Simulation summary

SrSeO3 [P21/m] was studied in PBEsol, where its compression modulus equals 56 GPa.

Within PBEsol, ordered Sn0.2Si0.8C [P3m1] is found to have a compression modulus of 198 GPa.

Experiment gives CuInSe2 (I-42d) at ambient pressure a bulk modulus of 75 GPa. Within PBEsol, CuInSe2 [P-4m2] (at 2 GPa) is found to have a compression modulus of 73 GPa.

Ca2ZnO3 [Immm] was studied in MACE-MPA-0 (machine-learned potential), where its compression modulus equals 117 GPa.

Within PET-MAD-S 1.6 (machine-learned potential), Au3InGa2C3 [P-62m] is found to have a compression modulus of 121 GPa.

ScMnNi4In2 [R-3m] was studied in MACE-MPA-0 (machine-learned potential), where its compression modulus equals 121 GPa.

Within MACE-MPA-0 (machine-learned potential), YLuTaNbO8 [P2] is found to have a compression modulus of 126 GPa.

Experimentally, InN (wurtzite, P63mc) has a bulk modulus of 125.5 GPa (fitted with unusually high pressure derivative 12.7, angle-dispersive X-ray diffraction). Within optB88-vdW, zinc-blende indium nitride is found to have a compression modulus of 112 GPa.

perovskite Sc3AlN was studied in MACE-MPA-0 (machine-learned potential), where its compression modulus equals 105 GPa.

Within PET-MAD-S 1.6+D3(BJ) (machine-learned potential), Al4PAs3 [Pmm2] is found to have a compression modulus of 73 GPa.

Within MACE-MPA-0 (machine-learned potential), BaCa2Bi2 [Cmc2_1] is found to have a compression modulus of 28 GPa.

Within PET-MAD-S 1.6 (machine-learned potential), TaNbCN [P4/mmm] is found to have a compression modulus of 248 GPa.

Within MACE-MPA-0 (machine-learned potential), ordered Mg0.5Zn0.5Se [P3m1] is found to have a compression modulus of 50 GPa.

When Al (Fm-3m) is measured, the bulk modulus is 75 GPa (pure, soft). Within r2SCAN, Al [Fm-3m] is found to have a compression modulus of 93 GPa.

Ti3Mo5 [C2/m] was studied in EAM (force field), where its compression modulus equals 186 GPa.

TiSi3C4 [P3m1] was studied in SevenNet-0 (machine-learned potential), where its compression modulus equals 201 GPa.

Within rigid-ion Morse (force field), GeTi2O6 [C2] (remark: doubtful) is found to have a compression modulus of 97 GPa.

Within CHGNet 0.3.0 (machine-learned potential), La2FeAlO6 [P4/mmm] is found to have a compression modulus of 173 GPa.

antiperovskite Sc3InN [Pm-3m] was studied in r2SCAN, where its compression modulus equals 113 GPa.

Within PET-OMat-S (machine-learned potential), MnCoSb4 [P2/m] is found to have a compression modulus of 89 GPa.

Pb3Sn3STe5 [Pmmm] was studied in PBE, where its compression modulus equals 41 GPa.

Within PET-MAD-S 1.6 (machine-learned potential), Cd3SSeTe [P3m1] is found to have a compression modulus of 46 GPa.

Within PET-OMat-S+D3(BJ) (machine-learned potential), half-Heusler LuNiSb [F-43m] is found to have a compression modulus of 104 GPa.

HfWS4 [Pc] was studied in PET-MAD-S 1.6 (machine-learned potential), where its compression modulus equals 113 GPa.